Relaxed structures from a DFT study of an N vacancy near the interface of pseudomorphic Al0.5Ga0.5N on GaN(0001)

They can include metastable forms and reference structures, such as a clean host or a free molecule. Learned potentials proposed many of the starting structures, and made any amorphous part.

A periodic cell (Al40Ga120N159, net moment 1 μB), relaxed in HSE06:
319
Lattice="12.7344 0 0 0 11.0283 0 0 0 25.6158" pbc="T T T"
N 3.172 1.828 0.684
N 6.357 1.837 0.731
N 9.54 1.832 0.682
N 12.73 1.825 0.726
N 1.578 4.572 0.666
N 4.764 4.597 0.732
N 7.943 4.589 0.684
N 11.133 4.588 0.722
N 3.166 7.342 0.721
N 6.345 7.345 0.689
N 9.536 7.349 0.724
N 12.708 7.35 0.665
N 1.591 10.098 0.732
N 4.758 10.097 0.691
N 7.951 10.107 0.727
N 11.131 10.102 0.68
Ga 4.761 0.908 1.338
Ga 11.128 0.909 1.334
Ga 3.169 3.666 1.334
Ga 9.534 3.668 1.333
Ga 12.726 3.665 1.341
Ga 1.557 6.413 1.293
Ga 7.938 6.426 1.335
Ga 11.13 6.429 1.34
Ga 6.354 9.183 1.337
Ga 9.546 9.188 1.348
Ga 12.721 9.182 1.332
Ga 1.591 0.909 1.355
Ga 7.954 0.92 1.35
Ga 6.357 3.678 1.356
Ga 4.755 6.436 1.361
Ga 3.178 9.171 1.362
N 1.52 6.39 3.234
N 1.594 0.898 3.314
N 4.766 0.907 3.298
N 7.95 0.923 3.307
N 11.132 0.909 3.295
N 3.175 3.669 3.296
N 6.347 3.684 3.314
N 9.534 3.671 3.294
N 12.717 3.652 3.297
N 4.734 6.448 3.333
N 7.935 6.431 3.295
N 11.117 6.425 3.295
N 3.18 9.146 3.336
N 6.362 9.189 3.296
N 9.546 9.188 3.304
N 12.73 9.184 3.294
Ga 3.181 1.833 3.938
Ga 6.355 1.841 3.936
Ga 9.546 1.836 3.935
Ga 12.729 1.818 3.933
Ga 1.572 4.571 3.915
Ga 7.947 4.596 3.936
Ga 11.131 4.585 3.925
Ga 9.532 7.348 3.93
Ga 12.706 7.344 3.914
Ga 6.349 7.357 3.938
Ga 4.772 10.098 3.94
Ga 7.954 10.111 3.933
Ga 11.141 10.103 3.934
Ga 4.754 4.61 3.952
Ga 3.081 7.289 3.963
Ga 1.598 10.084 3.951
N 0.018 1.814 5.892
N 3.194 1.849 5.895
N 9.559 1.841 5.892
N 6.365 1.873 5.896
N 1.586 4.577 5.872
N 7.959 4.605 5.894
N 11.144 4.587 5.885
N 4.75 4.685 5.913
N 6.392 7.374 5.89
N 9.557 7.355 5.89
N 12.726 7.354 5.871
N 1.662 10.048 5.913
N 4.81 10.134 5.891
N 7.976 10.126 5.893
N 11.164 10.107 5.892
Ga 1.634 6.452 6.398
Ga 1.62 0.892 6.527
Ga 4.785 0.937 6.53
Ga 7.96 0.937 6.525
Ga 11.15 0.915 6.525
Ga 0.001 3.663 6.52
Ga 3.187 3.695 6.524
Ga 6.351 3.72 6.529
Ga 9.55 3.678 6.524
Ga 7.968 6.439 6.528
Ga 11.147 6.426 6.52
Ga 0.026 9.184 6.522
Ga 6.39 9.207 6.53
Ga 9.565 9.195 6.523
Ga 4.75 6.571 6.566
Ga 3.294 9.112 6.571
N 1.629 6.454 8.403
N 1.601 0.922 8.484
N 4.785 0.928 8.487
N 7.965 0.928 8.485
N 11.15 0.924 8.483
N 0.008 3.683 8.478
N 3.193 3.681 8.48
N 6.372 3.687 8.487
N 9.556 3.683 8.482
N 4.792 6.439 8.523
N 7.971 6.441 8.486
N 11.156 6.436 8.478
N 0.012 9.197 8.478
N 3.197 9.207 8.527
N 6.381 9.2 8.488
N 9.561 9.196 8.483
Ga 0.009 1.844 9.114
Ga 3.191 1.845 9.117
Ga 6.374 1.848 9.119
Ga 9.56 1.845 9.115
Ga 1.605 4.616 9.085
Ga 4.781 4.599 9.124
Ga 7.967 4.604 9.118
Ga 11.149 4.599 9.114
Ga 0.027 7.354 9.085
Ga 3.195 7.361 9.126
Ga 6.386 7.365 9.13
Ga 9.564 7.357 9.117
Ga 1.597 10.117 9.124
Ga 4.796 10.123 9.131
Ga 7.971 10.118 9.12
Ga 11.155 10.113 9.114
N 0.005 1.842 11.075
N 3.191 1.845 11.074
N 6.372 1.843 11.08
N 9.56 1.844 11.072
N 1.6 4.609 11.051
N 4.778 4.597 11.084
N 7.967 4.602 11.075
N 11.146 4.598 11.074
N 0.016 7.354 11.051
N 3.185 7.354 11.084
N 6.38 7.361 11.084
N 9.558 7.356 11.077
N 1.594 10.114 11.084
N 4.789 10.118 11.085
N 7.966 10.114 11.08
N 11.153 10.114 11.071
Ga 1.599 0.926 11.706
Ga 4.779 0.927 11.72
Ga 7.968 0.926 11.706
Ga 11.148 0.922 11.714
Ga 0.011 3.685 11.695
Ga 3.183 3.683 11.711
Ga 6.375 3.683 11.708
Ga 9.555 3.68 11.715
Ga 1.595 6.436 11.716
Ga 4.784 6.439 11.706
Ga 7.967 6.437 11.719
Ga 11.156 6.439 11.696
Ga 0.005 9.188 11.71
Ga 3.191 9.197 11.705
Ga 6.375 9.196 11.724
Ga 9.561 9.196 11.704
N 1.626 0.94 13.66
N 4.748 0.907 13.687
N 7.993 0.941 13.661
N 11.117 0.904 13.682
N 0.036 3.698 13.653
N 3.154 3.663 13.681
N 6.402 3.697 13.662
N 9.525 3.662 13.683
N 1.564 6.418 13.682
N 7.934 6.419 13.686
N 4.81 6.455 13.661
N 11.179 6.455 13.653
N 3.218 9.211 13.661
N 6.342 9.177 13.689
N 9.586 9.211 13.659
N 12.708 9.173 13.68
Ga 0.006 1.844 14.275
Al 3.185 1.842 14.265
Ga 6.373 1.843 14.28
Al 9.554 1.84 14.264
Al 1.593 4.597 14.265
Ga 4.78 4.6 14.277
Al 7.962 4.597 14.266
Ga 11.15 4.6 14.274
Al 0.002 7.354 14.264
Ga 3.19 7.357 14.277
Al 6.37 7.354 14.266
Ga 9.559 7.356 14.276
Ga 1.597 10.113 14.276
Al 4.777 10.113 14.266
Ga 7.967 10.114 14.28
Al 11.146 10.111 14.263
N 3.152 1.821 16.161
N 9.52 1.821 16.161
N 0.029 1.857 16.235
N 6.397 1.856 16.238
N 1.56 4.578 16.161
N 4.804 4.613 16.236
N 7.928 4.577 16.162
N 11.173 4.613 16.234
N 6.336 7.335 16.162
N 12.703 7.334 16.161
N 3.213 7.37 16.236
N 9.581 7.37 16.235
N 1.621 10.127 16.235
N 4.744 10.092 16.162
N 7.989 10.127 16.238
N 11.112 10.092 16.16
Al 1.597 0.923 16.799
Ga 4.766 0.915 16.805
Al 7.965 0.923 16.802
Ga 11.134 0.915 16.803
Al 0.005 3.68 16.8
Ga 3.175 3.672 16.805
Al 6.373 3.68 16.801
Ga 9.543 3.672 16.804
Ga 1.583 6.429 16.805
Al 4.781 6.437 16.8
Ga 7.951 6.429 16.805
Al 11.148 6.437 16.8
Al 3.189 9.194 16.8
Ga 6.359 9.186 16.805
Al 9.557 9.194 16.8
Ga 12.726 9.186 16.804
N 1.624 0.938 18.694
N 7.99 0.938 18.696
N 0.032 3.695 18.695
N 6.399 3.695 18.695
N 4.807 6.452 18.695
N 11.174 6.452 18.695
N 3.216 9.209 18.695
N 9.582 9.209 18.695
N 4.742 0.9 18.765
N 11.109 0.9 18.763
N 3.15 3.657 18.765
N 9.517 3.657 18.764
N 1.558 6.414 18.764
N 7.925 6.414 18.764
N 6.333 9.171 18.765
N 12.7 9.171 18.764
Ga 0.006 1.841 19.332
Al 3.175 1.833 19.333
Ga 6.373 1.842 19.335
Al 9.543 1.834 19.333
Al 1.583 4.59 19.333
Ga 4.781 4.599 19.334
Al 7.95 4.591 19.333
Ga 11.148 4.599 19.332
Al 6.359 7.348 19.333
Al 12.726 7.348 19.332
Ga 3.189 7.356 19.333
Ga 9.556 7.356 19.333
Ga 1.598 10.113 19.332
Al 4.767 10.105 19.333
Ga 7.964 10.113 19.334
Al 11.134 10.105 19.332
N 3.144 1.814 21.226
N 9.51 1.815 21.226
N 1.552 4.571 21.226
N 7.918 4.572 21.226
N 6.326 7.33 21.226
N 12.693 7.33 21.225
N 4.736 10.086 21.227
N 11.102 10.086 21.225
N 0.026 1.851 21.294
N 6.392 1.853 21.297
N 4.801 4.61 21.295
N 11.167 4.609 21.293
N 3.208 7.367 21.295
N 9.574 7.367 21.295
N 1.618 10.124 21.294
N 7.983 10.124 21.297
Al 1.592 0.918 21.865
Ga 4.76 0.909 21.866
Al 7.958 0.92 21.866
Ga 11.127 0.91 21.863
Ga 3.17 3.666 21.862
Al 6.366 3.677 21.866
Ga 9.534 3.667 21.863
Al 12.733 3.674 21.862
Ga 1.576 6.424 21.861
Al 4.775 6.433 21.865
Ga 7.942 6.425 21.865
Al 11.14 6.433 21.861
Al 3.184 9.191 21.864
Ga 6.351 9.181 21.866
Al 9.55 9.191 21.865
Ga 12.719 9.183 21.861
N 1.621 0.933 23.761
N 4.734 0.893 23.827
N 7.985 0.936 23.762
N 11.1 0.895 23.822
N 3.145 3.65 23.821
N 0.024 3.688 23.756
N 6.392 3.693 23.763
N 9.507 3.652 23.822
N 1.547 6.407 23.82
N 4.801 6.449 23.76
N 7.913 6.41 23.825
N 11.165 6.448 23.756
N 3.211 9.206 23.76
N 6.324 9.166 23.827
N 9.577 9.207 23.76
N 12.694 9.169 23.819
Al 3.173 1.83 24.4
Ga 6.364 1.838 24.393
Al 9.539 1.832 24.398
Ga 12.733 1.833 24.389
Al 1.579 4.581 24.387
Ga 4.772 4.596 24.393
Al 7.945 4.589 24.4
Ga 11.139 4.593 24.385
Al 6.351 7.345 24.403
Al 12.716 7.348 24.387
Ga 3.18 7.35 24.385
Ga 9.545 7.351 24.388
Ga 1.592 10.106 24.392
Al 4.762 10.101 24.404
Ga 7.956 10.109 24.39
Al 11.131 10.103 24.397

A periodic cell (Al40Ga120N159, charge -1), relaxed in HSE06:
319
Lattice="12.7344 0 0 0 11.0283 0 0 0 25.6158" pbc="T T T"
N 1.568 4.552 0.648
N 12.687 7.35 0.646
N 3.166 1.821 0.685
N 6.348 1.835 0.734
N 9.532 1.827 0.682
N 12.724 1.812 0.725
N 4.754 4.597 0.733
N 7.932 4.584 0.685
N 11.124 4.581 0.717
N 3.151 7.333 0.711
N 6.328 7.339 0.692
N 9.521 7.344 0.721
N 1.587 10.088 0.733
N 4.746 10.088 0.695
N 7.942 10.104 0.729
N 11.123 10.096 0.679
Ga 4.752 0.9 1.349
Ga 11.121 0.902 1.341
Ga 3.161 3.661 1.34
Ga 9.523 3.664 1.339
Ga 12.719 3.655 1.342
Ga 1.535 6.398 1.272
Ga 7.922 6.423 1.343
Ga 11.119 6.424 1.34
Ga 6.343 9.178 1.349
Ga 12.716 9.175 1.337
Ga 1.587 0.897 1.367
Ga 7.944 0.917 1.359
Ga 6.342 3.678 1.369
Ga 4.732 6.437 1.388
Ga 3.169 9.151 1.391
Ga 9.538 9.183 1.354
N 1.458 6.352 3.172
N 1.593 0.883 3.323
N 4.76 0.902 3.302
N 7.942 0.923 3.311
N 11.123 0.899 3.297
N 12.698 3.628 3.29
N 3.17 3.664 3.295
N 6.331 3.689 3.324
N 9.521 3.666 3.295
N 7.918 6.429 3.296
N 11.09 6.415 3.287
N 4.702 6.457 3.346
N 6.358 9.188 3.3
N 9.54 9.184 3.306
N 12.728 9.179 3.293
N 3.176 9.114 3.35
Ga 3.178 1.831 3.947
Ga 6.344 1.844 3.946
Ga 9.541 1.831 3.94
Ga 12.727 1.8 3.94
Ga 1.552 4.558 3.904
Ga 7.935 4.596 3.944
Ga 11.122 4.577 3.925
Ga 9.516 7.343 3.937
Ga 12.688 7.33 3.902
Ga 7.948 10.109 3.941
Ga 11.142 10.093 3.94
Ga 4.736 4.631 3.978
Ga 6.326 7.354 3.953
Ga 1.611 10.059 3.976
Ga 4.76 10.086 3.957
Ga 2.99 7.234 4.052
N 0.026 1.792 5.898
N 9.567 1.843 5.896
N 3.201 1.859 5.902
N 6.372 1.903 5.904
N 1.564 4.545 5.857
N 7.962 4.611 5.9
N 11.141 4.579 5.884
N 4.739 4.743 5.936
N 12.697 7.35 5.856
N 6.437 7.391 5.894
N 9.564 7.355 5.893
N 1.709 10.015 5.934
N 7.998 10.142 5.898
N 11.179 10.103 5.896
N 4.849 10.174 5.897
Ga 1.678 6.472 6.25
Ga 1.641 0.867 6.527
Ga 11.157 0.908 6.527
Ga 4.795 0.954 6.534
Ga 7.961 0.951 6.527
Ga 0.002 3.65 6.515
Ga 3.186 3.718 6.518
Ga 9.548 3.68 6.525
Ga 6.334 3.757 6.533
Ga 7.977 6.446 6.532
Ga 11.152 6.422 6.516
Ga 0.054 9.171 6.515
Ga 6.41 9.22 6.529
Ga 9.579 9.194 6.523
Ga 4.73 6.715 6.607
Ga 3.408 9.03 6.61
N 1.655 6.467 8.352
N 1.608 0.929 8.489
N 4.796 0.941 8.497
N 7.974 0.935 8.491
N 11.158 0.927 8.488
N 0.014 3.686 8.478
N 3.202 3.688 8.482
N 6.382 3.695 8.495
N 9.563 3.686 8.486
N 7.987 6.447 8.496
N 11.169 6.438 8.479
N 0.024 9.201 8.479
N 6.395 9.209 8.499
N 9.573 9.2 8.488
N 4.82 6.441 8.572
N 3.211 9.232 8.576
Ga 0.019 1.849 9.109
Ga 9.569 1.849 9.114
Ga 3.198 1.855 9.112
Ga 6.383 1.859 9.119
Ga 1.615 4.641 9.055
Ga 4.79 4.607 9.125
Ga 7.974 4.611 9.118
Ga 11.159 4.602 9.108
Ga 0.057 7.35 9.055
Ga 3.208 7.37 9.115
Ga 6.403 7.372 9.141
Ga 9.581 7.361 9.115
Ga 1.609 10.123 9.124
Ga 4.809 10.136 9.142
Ga 7.983 10.123 9.119
Ga 11.169 10.113 9.109
N 1.606 4.616 11.04
N 0.028 7.356 11.04
N 0.012 1.847 11.076
N 3.197 1.85 11.078
N 6.382 1.849 11.086
N 9.569 1.848 11.077
N 4.786 4.596 11.096
N 7.976 4.606 11.081
N 11.153 4.601 11.074
N 3.191 7.358 11.091
N 6.396 7.37 11.101
N 9.569 7.36 11.081
N 1.597 10.121 11.094
N 4.803 10.128 11.102
N 7.977 10.12 11.086
N 11.162 10.117 11.073
Ga 1.605 0.93 11.704
Ga 4.787 0.935 11.721
Ga 7.976 0.931 11.705
Ga 11.157 0.925 11.709
Ga 0.021 3.691 11.684
Ga 3.186 3.689 11.704
Ga 6.382 3.687 11.709
Ga 9.564 3.684 11.713
Ga 1.604 6.44 11.708
Ga 4.792 6.443 11.697
Ga 7.979 6.441 11.721
Ga 11.17 6.444 11.686
Ga 0.013 9.188 11.703
Ga 3.199 9.202 11.696
Ga 6.387 9.203 11.729
Ga 9.571 9.2 11.702
N 0.042 3.701 13.65
N 1.63 0.944 13.663
N 4.754 0.913 13.692
N 7.999 0.943 13.664
N 11.122 0.907 13.683
N 3.157 3.667 13.681
N 6.408 3.7 13.667
N 9.531 3.664 13.685
N 1.569 6.42 13.683
N 7.942 6.421 13.691
N 4.816 6.457 13.662
N 11.186 6.457 13.651
N 3.224 9.215 13.661
N 6.35 9.181 13.698
N 9.592 9.214 13.662
N 12.712 9.174 13.68
Ga 0.011 1.848 14.27
Al 3.189 1.846 14.262
Ga 6.379 1.846 14.279
Al 9.559 1.843 14.262
Al 1.597 4.601 14.26
Ga 4.784 4.603 14.271
Al 7.968 4.599 14.265
Ga 11.156 4.603 14.267
Al 0.008 7.355 14.26
Ga 3.195 7.36 14.27
Al 6.376 7.356 14.263
Ga 9.567 7.358 14.273
Ga 1.602 10.115 14.269
Al 4.782 10.116 14.263
Ga 7.973 10.117 14.279
Al 11.152 10.113 14.259
N 3.154 1.823 16.161
N 9.522 1.821 16.161
N 0.031 1.858 16.233
N 6.4 1.857 16.239
N 1.562 4.579 16.159
N 4.807 4.614 16.235
N 7.931 4.578 16.163
N 11.175 4.614 16.231
N 6.339 7.335 16.162
N 12.705 7.335 16.159
N 3.215 7.371 16.234
N 9.585 7.371 16.235
N 1.623 10.128 16.233
N 4.746 10.094 16.162
N 7.993 10.129 16.239
N 11.114 10.093 16.159
Al 1.599 0.924 16.794
Ga 4.769 0.916 16.802
Al 7.967 0.924 16.8
Ga 11.137 0.916 16.8
Al 0.007 3.681 16.796
Ga 3.177 3.673 16.801
Al 6.374 3.681 16.798
Ga 9.546 3.673 16.801
Ga 1.586 6.43 16.8
Al 4.783 6.438 16.796
Ga 7.954 6.43 16.801
Al 11.151 6.438 16.797
Al 3.191 9.195 16.795
Ga 6.361 9.187 16.802
Al 9.56 9.195 16.797
Ga 12.729 9.187 16.8
N 1.623 0.937 18.69
N 7.99 0.938 18.695
N 0.031 3.694 18.691
N 6.398 3.694 18.693
N 4.807 6.452 18.692
N 11.173 6.451 18.692
N 3.215 9.209 18.691
N 9.582 9.209 18.693
N 4.741 0.899 18.763
N 11.108 0.899 18.761
N 3.149 3.656 18.762
N 9.516 3.656 18.761
N 1.557 6.413 18.761
N 7.924 6.413 18.762
N 6.333 9.171 18.762
N 12.7 9.171 18.76
Ga 0.005 1.839 19.33
Al 3.175 1.832 19.331
Ga 6.372 1.841 19.334
Al 9.541 1.833 19.332
Al 1.583 4.589 19.33
Ga 4.781 4.599 19.331
Al 7.949 4.59 19.332
Ga 11.147 4.597 19.33
Al 6.358 7.348 19.331
Al 12.725 7.347 19.329
Ga 3.189 7.356 19.33
Ga 9.554 7.355 19.331
Ga 1.598 10.113 19.329
Al 4.767 10.104 19.331
Ga 7.963 10.112 19.334
Al 11.133 10.104 19.33
N 3.141 1.81 21.222
N 9.506 1.813 21.224
N 1.548 4.567 21.221
N 7.913 4.57 21.224
N 6.322 7.328 21.223
N 12.689 7.327 21.221
N 4.733 10.084 21.223
N 11.097 10.084 21.221
N 0.023 1.847 21.29
N 6.388 1.851 21.295
N 4.798 4.608 21.29
N 11.162 4.606 21.288
N 3.205 7.365 21.29
N 9.569 7.365 21.291
N 1.615 10.122 21.288
N 7.979 10.122 21.295
Al 1.589 0.915 21.866
Ga 4.757 0.906 21.869
Al 7.954 0.917 21.868
Ga 11.123 0.908 21.864
Ga 3.168 3.662 21.861
Al 6.362 3.674 21.868
Ga 9.529 3.665 21.865
Al 12.728 3.67 21.859
Ga 1.572 6.421 21.859
Al 4.771 6.431 21.864
Ga 7.936 6.423 21.867
Al 11.134 6.43 21.858
Al 3.18 9.188 21.864
Ga 6.346 9.179 21.87
Al 9.546 9.188 21.865
Ga 12.716 9.182 21.859
N 0.016 3.68 23.748
N 11.154 6.443 23.748
N 1.616 0.927 23.759
N 4.729 0.887 23.827
N 7.978 0.933 23.762
N 11.093 0.891 23.82
N 3.142 3.643 23.814
N 9.498 3.648 23.82
N 6.385 3.689 23.762
N 1.539 6.401 23.813
N 4.795 6.445 23.755
N 7.904 6.406 23.823
N 3.206 9.202 23.755
N 6.317 9.162 23.827
N 9.57 9.203 23.758
N 12.688 9.168 23.812
Al 3.167 1.825 24.405
Ga 6.357 1.835 24.401
Al 9.532 1.827 24.402
Ga 12.728 1.826 24.393
Al 1.573 4.572 24.381
Ga 4.764 4.595 24.4
Al 7.936 4.585 24.405
Ga 11.132 4.588 24.386
Ga 3.173 7.346 24.387
Al 6.34 7.34 24.411
Ga 9.536 7.347 24.391
Al 12.706 7.345 24.38
Ga 1.589 10.1 24.4
Al 4.753 10.094 24.413
Ga 7.949 10.105 24.397
Al 11.125 10.098 24.4

A periodic cell (Al40Ga120N159, charge -2, net moment 1 μB), relaxed in HSE06:
319
Lattice="12.7344 0 0 0 11.0283 0 0 0 25.6158" pbc="T T T"
N 1.568 4.552 0.643
N 12.686 7.35 0.642
N 3.166 1.821 0.68
N 6.348 1.835 0.73
N 9.532 1.827 0.678
N 12.724 1.812 0.72
N 4.754 4.598 0.73
N 7.932 4.585 0.681
N 11.124 4.581 0.712
N 3.151 7.334 0.707
N 6.328 7.339 0.688
N 9.521 7.345 0.717
N 1.587 10.089 0.728
N 4.747 10.089 0.69
N 7.942 10.104 0.725
N 11.123 10.096 0.674
Ga 4.752 0.9 1.348
Ga 11.121 0.902 1.339
Ga 3.161 3.661 1.339
Ga 9.523 3.665 1.337
Ga 12.719 3.656 1.34
Ga 1.535 6.399 1.27
Ga 7.922 6.423 1.342
Ga 11.119 6.424 1.339
Ga 6.343 9.178 1.348
Ga 12.716 9.175 1.335
Ga 1.587 0.897 1.365
Ga 7.944 0.917 1.358
Ga 6.342 3.679 1.368
Ga 4.731 6.438 1.388
Ga 3.169 9.152 1.388
Ga 9.538 9.184 1.353
N 1.458 6.351 3.167
N 1.593 0.883 3.318
N 4.76 0.902 3.298
N 7.942 0.923 3.307
N 11.124 0.899 3.292
N 12.698 3.628 3.285
N 3.17 3.665 3.291
N 6.331 3.689 3.319
N 9.521 3.666 3.291
N 7.917 6.429 3.292
N 11.09 6.415 3.283
N 4.702 6.458 3.341
N 3.176 9.117 3.342
N 6.358 9.188 3.296
N 9.54 9.185 3.302
N 12.728 9.178 3.288
Ga 3.178 1.831 3.947
Ga 6.344 1.845 3.946
Ga 9.541 1.832 3.939
Ga 12.727 1.801 3.94
Ga 1.552 4.559 3.902
Ga 7.935 4.596 3.943
Ga 11.122 4.578 3.925
Ga 9.516 7.343 3.936
Ga 12.689 7.33 3.901
Ga 7.948 10.109 3.94
Ga 11.142 10.093 3.94
Ga 4.736 4.631 3.978
Ga 6.325 7.353 3.954
Ga 1.612 10.059 3.975
Ga 4.759 10.086 3.955
Ga 2.988 7.239 4.056
N 0.026 1.792 5.894
N 9.566 1.843 5.893
N 3.201 1.858 5.899
N 6.371 1.901 5.901
N 1.565 4.547 5.854
N 7.961 4.61 5.897
N 11.141 4.579 5.881
N 4.739 4.742 5.934
N 12.696 7.349 5.853
N 6.436 7.391 5.892
N 9.563 7.355 5.89
N 1.709 10.014 5.931
N 7.998 10.142 5.895
N 11.179 10.102 5.893
N 4.848 10.171 5.894
Ga 1.679 6.473 6.253
Ga 1.642 0.866 6.528
Ga 11.157 0.908 6.528
Ga 4.794 0.952 6.535
Ga 7.961 0.951 6.528
Ga 0.002 3.65 6.515
Ga 3.186 3.719 6.519
Ga 9.548 3.68 6.526
Ga 6.334 3.757 6.534
Ga 7.976 6.446 6.534
Ga 11.152 6.422 6.517
Ga 0.054 9.17 6.516
Ga 6.411 9.22 6.53
Ga 9.58 9.194 6.524
Ga 4.728 6.714 6.611
Ga 3.407 9.026 6.609
N 1.656 6.467 8.349
N 1.609 0.928 8.488
N 4.797 0.94 8.497
N 7.974 0.934 8.491
N 11.159 0.926 8.487
N 0.015 3.686 8.476
N 3.202 3.688 8.481
N 6.382 3.694 8.495
N 9.563 3.685 8.486
N 7.987 6.447 8.495
N 11.169 6.437 8.478
N 0.024 9.2 8.478
N 6.395 9.208 8.498
N 9.573 9.199 8.487
N 4.823 6.44 8.577
N 3.212 9.231 8.576
Ga 0.02 1.849 9.11
Ga 9.57 1.848 9.116
Ga 3.198 1.855 9.114
Ga 6.383 1.858 9.121
Ga 1.615 4.641 9.056
Ga 4.79 4.606 9.128
Ga 7.975 4.61 9.12
Ga 11.16 4.602 9.11
Ga 0.058 7.349 9.057
Ga 3.208 7.368 9.117
Ga 6.404 7.372 9.145
Ga 9.581 7.36 9.117
Ga 1.609 10.122 9.126
Ga 4.809 10.136 9.144
Ga 7.984 10.123 9.121
Ga 11.17 10.113 9.111
N 1.607 4.616 11.043
N 0.027 7.357 11.043
N 0.011 1.847 11.079
N 3.197 1.85 11.08
N 6.381 1.849 11.089
N 9.568 1.848 11.079
N 4.786 4.596 11.099
N 7.975 4.606 11.084
N 11.153 4.601 11.077
N 3.191 7.358 11.094
N 6.395 7.37 11.106
N 9.569 7.36 11.084
N 1.597 10.121 11.097
N 4.803 10.127 11.105
N 7.977 10.12 11.089
N 11.162 10.117 11.076
Ga 1.605 0.93 11.706
Ga 4.786 0.935 11.723
Ga 7.976 0.931 11.707
Ga 11.157 0.925 11.711
Ga 0.021 3.691 11.686
Ga 3.185 3.688 11.706
Ga 6.382 3.687 11.711
Ga 9.564 3.684 11.714
Ga 1.603 6.439 11.71
Ga 4.792 6.443 11.699
Ga 7.979 6.441 11.723
Ga 11.171 6.444 11.688
Ga 0.013 9.188 11.705
Ga 3.199 9.202 11.699
Ga 6.386 9.203 11.731
Ga 9.571 9.2 11.704
N 1.631 0.944 13.668
N 4.754 0.912 13.698
N 8 0.943 13.669
N 11.122 0.906 13.689
N 0.042 3.701 13.655
N 3.158 3.666 13.688
N 6.409 3.7 13.673
N 9.531 3.664 13.691
N 1.569 6.42 13.688
N 7.942 6.42 13.697
N 4.817 6.457 13.668
N 11.187 6.457 13.656
N 3.225 9.215 13.667
N 6.35 9.181 13.703
N 9.592 9.213 13.667
N 12.712 9.174 13.686
Ga 0.011 1.848 14.271
Al 3.189 1.846 14.264
Ga 6.379 1.846 14.28
Al 9.559 1.842 14.264
Al 1.597 4.6 14.262
Ga 4.784 4.603 14.273
Al 7.968 4.599 14.267
Ga 11.157 4.603 14.269
Al 0.008 7.355 14.262
Ga 3.195 7.359 14.271
Al 6.376 7.356 14.265
Ga 9.567 7.358 14.274
Ga 1.603 10.115 14.271
Al 4.782 10.116 14.265
Ga 7.974 10.117 14.28
Al 11.152 10.112 14.261
N 3.154 1.823 16.165
N 9.522 1.821 16.165
N 0.031 1.858 16.238
N 6.4 1.857 16.244
N 1.561 4.578 16.164
N 4.807 4.614 16.24
N 7.93 4.578 16.167
N 11.175 4.614 16.237
N 6.338 7.335 16.166
N 12.705 7.335 16.163
N 3.215 7.371 16.239
N 9.585 7.371 16.24
N 1.623 10.128 16.238
N 4.746 10.094 16.166
N 7.993 10.129 16.244
N 11.114 10.093 16.163
Al 1.599 0.924 16.794
Ga 4.769 0.916 16.802
Al 7.967 0.924 16.8
Ga 11.137 0.916 16.8
Al 0.007 3.681 16.796
Ga 3.177 3.673 16.801
Al 6.374 3.681 16.798
Ga 9.545 3.673 16.801
Ga 1.586 6.43 16.8
Al 4.783 6.438 16.796
Ga 7.953 6.43 16.801
Al 11.151 6.438 16.797
Al 3.191 9.195 16.796
Ga 6.361 9.187 16.802
Al 9.56 9.195 16.798
Ga 12.728 9.187 16.799
N 1.624 0.937 18.692
N 7.99 0.938 18.697
N 0.031 3.694 18.693
N 6.399 3.694 18.695
N 4.807 6.452 18.694
N 11.173 6.451 18.694
N 3.216 9.209 18.693
N 9.582 9.209 18.695
N 4.741 0.899 18.765
N 11.108 0.899 18.763
N 3.149 3.656 18.764
N 9.516 3.656 18.764
N 1.557 6.413 18.764
N 7.924 6.413 18.765
N 6.333 9.171 18.765
N 12.7 9.171 18.763
Ga 0.005 1.839 19.328
Al 3.175 1.832 19.33
Ga 6.372 1.842 19.333
Al 9.541 1.833 19.331
Al 1.583 4.589 19.329
Ga 4.781 4.599 19.329
Al 7.949 4.59 19.331
Ga 11.147 4.597 19.328
Al 6.358 7.348 19.33
Al 12.725 7.347 19.328
Ga 3.189 7.356 19.328
Ga 9.554 7.356 19.329
Ga 1.598 10.113 19.328
Al 4.767 10.104 19.331
Ga 7.963 10.112 19.332
Al 11.133 10.104 19.329
N 3.141 1.81 21.222
N 9.506 1.813 21.223
N 1.548 4.567 21.221
N 7.913 4.57 21.224
N 6.322 7.328 21.222
N 12.688 7.327 21.22
N 4.732 10.084 21.223
N 11.097 10.084 21.221
N 0.023 1.847 21.289
N 6.388 1.851 21.295
N 4.798 4.608 21.29
N 11.163 4.606 21.288
N 3.205 7.365 21.29
N 9.569 7.366 21.291
N 1.615 10.122 21.288
N 7.979 10.123 21.294
Al 1.589 0.915 21.863
Ga 4.757 0.906 21.867
Al 7.954 0.917 21.866
Ga 11.123 0.908 21.862
Ga 3.168 3.663 21.859
Al 6.362 3.675 21.867
Ga 9.529 3.665 21.862
Al 12.728 3.67 21.857
Ga 1.572 6.421 21.857
Al 4.771 6.431 21.862
Ga 7.936 6.423 21.865
Al 11.134 6.43 21.856
Al 3.18 9.188 21.862
Ga 6.346 9.179 21.867
Al 9.546 9.189 21.863
Ga 12.716 9.182 21.857
N 0.016 3.68 23.745
N 11.155 6.443 23.745
N 1.616 0.928 23.755
N 4.729 0.888 23.823
N 7.978 0.933 23.759
N 11.093 0.891 23.817
N 3.142 3.643 23.811
N 9.498 3.648 23.817
N 6.385 3.69 23.759
N 1.539 6.402 23.81
N 4.795 6.445 23.752
N 7.904 6.406 23.82
N 3.206 9.202 23.752
N 6.317 9.162 23.824
N 9.571 9.204 23.755
N 12.688 9.168 23.809
Al 3.167 1.825 24.403
Ga 6.357 1.836 24.399
Al 9.532 1.828 24.4
Ga 12.728 1.827 24.391
Al 1.572 4.572 24.379
Ga 4.764 4.595 24.399
Al 7.936 4.585 24.403
Ga 11.132 4.588 24.384
Ga 3.173 7.347 24.385
Al 6.34 7.34 24.409
Ga 9.536 7.348 24.389
Al 12.706 7.345 24.377
Ga 1.589 10.1 24.397
Al 4.753 10.095 24.41
Ga 7.949 10.105 24.395
Al 11.124 10.098 24.398
